Simulation summary

When LiRhAl$_2$ in Fm-3m is calculated with r2SCAN, the theoretical density is 5.05 g/cc, the formation energy with respect to competing phases is -30 meV/atom, the cohesive energy per atom is 4.29 eV per atom and the electronic density of states at the Fermi level N(E$_F$) is 0.35 per eV per atom.

When PtSnS in Pmn21 is calculated with r2SCAN, the theoretical density is 9.49 g/cc, the formation energy with respect to competing phases is 20 meV/atom and the cohesive energy per atom is 4.61 eV per atom. In experiments on PtSnS (orthorhombic), the density is 10.06 g/cm³ (X-ray density).